Calculated properties

titanium replacing molybdenum at a (112)[1-10] symmetrical tilt boundary in C11b MoSi2, 1.22 solute atoms per nm² | RPBE (remark: not checked against measurements) | E_seg at the most stable site vs. the same site type in bulk MoSi2 (negative if bound): -0.85 eV
the aqueous oxidation of the Si-Si bond of Si(OH)2-Si on an edge of a ten-atom cage cut from silicon and capped with H, as on a (100) face (a cluster model of silicon) by H2O2, 3 further explicit waters, etchant at 1 mol/L, multistep oxidation | LC-ωPBE-D3(BJ)/SMD//B3LYP-D4 (remark: this method missed its lab check) | ΔGRC relative to isolated reactants (T = 25 °C): 23.4 kJ/mol | G_rel of the intermediate (adduct, 25 °C, separated reactants as reference): 79.2 kJ/mol | free energy of the second transition state (formation of the Si-O bond, cleavage of the Si-Si and O-O bonds and 2 hydrogen transfers) with respect to the isolated reactants at 25 °C: 98.5 kJ/mol | relative free energy of the product complex (PC) at 25 °C, with the sum of the isolated reactants set to zero: -489.2 kJ/mol
aqueous cleavage of the Si-O bond of SiF3-OSO2OH (a cluster model of SiO2 in sulfuric acid) by H3PO4, 3 further explicit waters, etchant at 1 mol/L, associative path | ωB97M-V/SMD//B3LYP-D4 (remark: this method missed its lab check) | relative free energy of the product complex (PC) at 25 °C, with the sum of the isolated reactants set to zero: -43.0 kJ/mol
amorphous In-Ga-O with In:Ga = 3:1, O atom (bonded to 2 In and 1 Ga; 3.78 Å from the defect) at an O vacancy holding two H (charge 0; as two H on metals; the missing O was bonded to 2 In and 2 Ga; nearest metals Ga at 2.1 Å, In at 2.1 Å, Ga at 2.2 Å, In at 2.5 Å and Ga at 3.3 Å) | HSE06 on r2SCAN geometries (remark: such values missed their lab check; a learned potential made the glass) | ¹⁷O QCC (C_Q): 5.50 MHz
a free-standing (001) film of 6 cation layers cut from tetragonal (P42/nmc) ZrO2, indexed on a 3.6 × 3.6 × 5.2 Å cell, 1×2 cell, bare | HSE06 on r2SCAN+rVV10 geometries (remark: not checked against measurements) | surface energy σ (mean of both faces): 1.27 J/m^2 | energy difference E − Em (m: bulk monoclinic P21/c phase): 437.5 meV per cation | parent-crystal ΔE vs. bulk monoclinic (P21/c): 95.3 meV per cation | magnitude of the vacuum-level step across the film: 0.00 eV
perovskite SrTiO3, (110) film at +2% biaxial strain, space group Cc, pseudocubic axes a ≤ b, single domain at 0 K and fixed strain | LDA (remark: the same calculation in r2SCAN+rVV10 missed its lab check; a very soft mode makes the permittivity uncertain normal to the film; the cell is polar, so this may be a frozen ferroelectric's response; its symmetry isn't settled; omits the quantum motion that keeps real SrTiO3 non-polar) | lowest principal static dielectric constant: 103 | lower bound on the middle principal static permittivity: 170 | maximum principal static relative permittivity: 290
LaSi2 (I41/amd), La–vacancy pair on the Si sublattice | r²SCAN (remark: this method missed its lab check on diffusion in compounds; uses lower magnetic states in which it wasn't relaxed) | basal-plane migration energy: 2.71 eV | basal-plane diffusion activation energy Q, E_f + Em, stoichiometric composition at 300 °C: 7.19 eV | diffusion barrier within the basal plane with the lowest metastable state along the pathway as the energy zero: 1.87 eV | migration energy Em (∥ c): 2.71 eV | activation enthalpy for diffusion parallel to c, ΔHf + ΔHm, at stoichiometry and 300 °C: 7.19 eV | Em (∥ c) from the lowest metastable minimum on the path: 1.87 eV
amorphous InGaZnO4, O atom (bonded to 2 In and 1 Ga; to 2 In, 1 Ga and 1 Zn without the defect; 3.93 Å from the defect) at interstitial H (charge -1; as a hydroxyl; nearest metals Ga at 2.3 Å, In at 2.4 Å, Ga at 2.4 Å, Ga at 2.6 Å and In at 3.0 Å) | r²SCAN (remark: such values missed their lab check; a learned potential made the glass; metals trap two of the electrons, and in HSE06 such forms are almost never as stable as charge +1; includes a lasting rearrangement of the glass) | ¹⁷O QCC (C_Q): 4.79 MHz | asymmetry parameter of the nuclear quadrupole interaction: 0.45
gas-phase dissociation RuCp(CO) → Ru(CO) + Cp | CCSD(T)//ωB97X-D3(BJ) (remark: not checked against measurements; some of this molecule's thresholds have a large triples correction) | BDE at 0 K: 3.83 eV
gas-phase reaction Bi(SH)3 → Bi(SH)2 + SH | a collision-limit estimate on ωB97M-V//PBE0-D3(BJ) (remark: not checked against measurements) | upper limit of log10 k∞ (k∞ in s⁻¹) at 200 °C: -6.9 | upper limit of log10 k∞ (k∞ in s⁻¹) at 300 °C: -2.6 | upper limit of log10 k∞ (k∞ in s⁻¹) at 400 °C: 0.3
bare Ru(0001), band of the umbrella of CH3 bonded to N (mixed with the antisymmetric deformation of CH3 bonded to N; 2 modes per cell) at the reacting site before the step NMe2* + H* → HNMe2 (earlier: HNMe2 dissociates at a bond to H), 1.0 nm² cell | GGA-PBEsol (remark: such values missed their lab check in r2SCAN+rVV10) | intensity-weighted average harmonic wavenumber: 1383 cm⁻¹
gaseous PbOF, name: fluorooxolead | PBE0-D3(BJ)//ωB97X-D3(BJ) (remark: not checked against measurements; a ground state's spin is unsure) | adiabatic ionization potential: 9.87 eV
the gas-phase dissociative electron attachment e⁻ + HfF4(NHMe2) → HfF3(NHMe2) + F⁻ | r2SCAN-D4//ωB97X-D3(BJ) (remark: not checked against measurements) | thermodynamic threshold energy at 0 K: 3.70 eV
C2H4(ads) → CH2CH(ads) + H(ads) on Rh(111) at a C precoverage of 4.0 nm⁻², 1.01 nm² cell | optB88-vdW//rev-vdW-DF2 (remark: the same calculation in rev-vdW-DF2 missed its lab check on clean surfaces' barriers; any barrier to entering the layer is left out) | energy of the activated complex relative to the reactant in the gas phase: -0.40 eV
V_O + F near the interface of a-HfO2 on a-InGa3Zn2O8, 1.0 Å into the amorphous HfO2 from interface 1 | HISS (remark: one site in one model; includes a wider rearrangement of the stack; not checked against measurements) | detachment energy of fluorine as a free atom, with the charge state staying at +1: 7.17 eV
gas-phase reaction Al(vinyl)Cl2 → AlCl2 + vinyl | CCSD(T)//PBE0-D3(BJ) (remark: not checked against measurements) | bond dissociation enthalpy at 298 K: 383.7 kJ/mol